Computed values

When a neutral Sb vacancy in a sheet of InSbSe3 (20-atom cell) is calculated with mBEEF (remark: doubtful), the WF is 6.0 eV. We ran LAK on Nb substituting for Y in YVO4 (C2/c) (1 in 4) and found that its calculated largest spacing between adjacent energy levels near the Fermi level is 2.005 eV and its calculated HOMO-LUMO gap is 0.426 eV. Experiment gives undoped YVO4 (I41/amd) a band gap of 3.7 eV (host lattice of activated phosphor). We ran r²SCAN on a neutral Br monovacancy (V_Br) (site 1 of 2) in Ag4Br3I (#121) (32-atom host supercell, chemical potentials taken from the elemental phases) and found that its defect formation enthalpy ΔHf is 2.7 eV. We ran WC on Co4Ni3Cu3 (#156) and found that its average DOS within approximately ±0.4 eV of the Fermi level is 0.980 states/eV per atom, its spin polarization P close to the Fermi level is -59.14 % and its maximum spin magnetic moment on a single atom is 1.662 Bohr magnetons. We ran WC on Zn-site Al (Al_Zn) in Cu4Zn3 (#148) (1/12 substitution) and found that its average DOS within approximately ±0.4 eV of the Fermi level is 0.261 states/eV per atom. When Se-site As (As_Se) in CdHg2S2Se (#36) (1/6 substitution) is calculated with r2SCAN+D3(BJ), the calculated largest spacing between adjacent energy levels near the Fermi level is 0.262 eV and the calculated HOMO-LUMO gap is 0.000 eV. When BaSiSe3 (#12) is calculated with LDA (remark: doubtful), the harmonic mean of the directional hole effective masses is 1.057 m₀. When Cd3Hg3S4Se2 (P1) is calculated with HSE, the calculated band gap Eg is 0.9 eV. We ran vdW-DF-cx on Sn substituting for Bi in a sheet of Bi2In2Sb2Te9 (1 in 4) (remark: doubtful: it includes the strain energy of another functional's geometry) and found that its ΔE_sub is 0.1 eV. When a HfZrC(11-20) slab (#156) (film thickness 6.5 Å) is calculated with r²SCAN, the surface energy is 2.5 J/m2. We ran HISS on an Ag4CuIn(110) slab (#123) (film thickness 4.2 Å) (remark: doubtful: it includes the strain energy of another functional's geometry) and found that its surface energy is 0.9 J/m2. We ran r²SCAN on P-site Sb (Sb_P) (site 1 of 3) in AlB4P3As2 (#160) (1/12 substitution) and found that its ΔE_sub is 1.6 eV. We ran HSE on a SrAg2GeS4(110) slab (#31) (film thickness 10.6 Å) and found that its calculated band gap Eg is 2.6 eV. In the lab, bulk SrAg2GeS4 (tetragonal) shows a band gap of 1.73 eV. When Zr3TiNi4In2Sb2 (#5) is calculated with GGA-PBEsol (remark: doubtful), the me* is 0.52 m₀. When Cd2Hg2SSe3 (#38) is calculated with MACE-MPA-0 (machine-learned potential), the transverse wave speed cT in a polycrystalline solid is 1.435 km/s and the ΘD (elastic) is 155.3 K. When neutral O in an interstitial position (O_i) in NaFeAlH6 (#149) (72-atom host supercell, chemical potentials taken from the elemental phases) is calculated with WC (remark: doubtful: it includes the strain energy of another functional's geometry), the defect formation enthalpy ΔHf is -2.1 eV. When PtPd4Se8 (R-3m) is calculated with HSE, the average DOS within approximately ±0.4 eV of the Fermi level is 0.240 states/eV per atom. We ran GGA-PBEsol on a Ga2GeO5(010) slab (#63) (film thickness 9.8 Å) and found that its E_vac − E_VBM is 7.8 eV. We ran r2SCAN+D3(BJ)-ATM on Sb substituting for Al in chalcopyrite CuAlS2 (I-42d) (1 in 8) and found that its ΔE_sub is 4.0 eV. When the (010) surface of TiSiO4 (Cmmm) (6.3 Å film) is calculated with GGA-PBEsol, the surface energy is 0.9 J/m2. When Zr2ZnSi (#38) is calculated with HSE, the calculated band gap Eg is 0.0 eV. When neutral H in an interstitial position (H_i) in HZO (HfZrO4) (#88) (24-atom supercell) is calculated with mBJ, the calculated largest spacing between adjacent energy levels near the Fermi level is 5.099 eV and the calculated HOMO-LUMO gap is 0.000 eV. We ran r2SCAN+rVV10 on Sb-site Ge (Ge_Sb) in Sn2Sb2STe4 (#164) (1/8 substitution) and found that its calculated largest spacing between adjacent energy levels near the Fermi level is 0.254 eV and its calculated HOMO-LUMO gap is 0.000 eV. We ran HSE on a neutral Si monovacancy (V_Si) (next to 3 Ge and 1 Si) in Si2GeSn (#164) (32-atom host supercell, chemical potentials taken from the elemental phases) (remark: doubtful: it includes the strain energy of another functional's geometry) and found that its defect formation enthalpy ΔHf is 2.9 eV.